* hexagonal molybdenum ditelluride, Mo-site Ga (Ga_Mo): r²SCAN+rVV10 nearest-neighbour distance dNN of Ga (neighbour: Te), charge -2 2.74 Å, Ga off-site displacement, q = -2 0.12 Å